Calculated properties

- alpha-F2HK (I4/mcm, tetragonal), (100) facet, 8.2 Å film: r2SCAN meta-GGA electron affinity 0.85 eV
- B1 CaSe, (110) facet, 10.4 Å film: DFT-LDA surface formation energy 1.03 J m⁻²
- L10 PdPt: WC (remark: doubtful) mean density of states in a window of roughly ±0.4 eV centred on E_F 1.566 states/eV per atom
- B2CNi2Y (I4/mmm, tetragonal), neutral vacancy on the C sublattice, 30-atom cell, from the pure elements: r²SCAN+rVV10 (remark: doubtful: it includes the strain energy of another functional's geometry) defect formation enthalpy ΔH_f 0.82 eV
- C3Si2Ta (P3m1, trigonal): DFT (PBEsol) mean density of states in a window of roughly ±0.2 eV centred on E_F 0.399 states/eV per atom
- chalcopyrite AgInSe2 (I-42d), (110) surface, 4.3 Å film: DFT (PBEsol) ionisation energy 5.85 eV
- AlGa3P4 (P-42m), Si substituting for Ga (site 1 of 2), under +2.4% of biaxial strain in the (001) plane, 16.7% Si: DFT (PBEsol) lattice parameter a 5.576 Å, lattice constant c 5.234 Å, average nearest-neighbor distance at the 4-coordinate dopant site 2.324 Å, volumetric strain based on volume per atom -1.596 %
- Ge2O6Ti (C2, monoclinic): DFT (PBE) average bond length from Ge to its 4 closest atoms 1.765 Å, average bond length from Ti to its 4 closest atoms 1.817 Å
- GeHfO6Zn2 (R3, rhombohedral): r2SCAN meta-GGA (remark: doubtful: it includes the strain energy of another functional's geometry) E_mix (ref. ZnHfO3 and ZnGeO3, both R3c) -5.500 meV per atom
- Al3N4Sc (Pm-3m, cubic): HSE06 hybrid DFT calculated largest spacing between adjacent energy levels near the Fermi level 3.433 eV, calculated energy gap between occupied and unoccupied states 3.433 eV
- In2La3Sc (P-3m1, trigonal), (10-10) facet, 14.4 Å film: PET-MAD-S 1.6 (machine-learned potential) surface formation energy 0.97 J m⁻²
- rhombohedral Sb, (11-20) facet, 10.9 Å film: WC (remark: doubtful: it includes the strain energy of another functional's geometry) surface formation energy 0.47 J m⁻²
- BrMo4S15Zr4 (P3m1, trigonal): r2SCAN meta-GGA (remark: doubtful) mean density of states in a window of roughly ±0.4 eV centred on E_F 0.249 states/eV per atom
- PtS2Se2Sn (P3m1, trigonal), Bi at the Se position (site 1 of 2), 1 in 8: rev-vdW-DF2 (remark: doubtful) ΔE_sub 1.03 eV
- LiNaNbO6Ta (R3, rhombohedral): MACE-MPA-0 (machine-learned potential) bulk elastic modulus 98 GPa
- S2V (P-3m1, trigonal), 2D slab, 1 layer: PBE+D3(BJ) work function φ 5.46 eV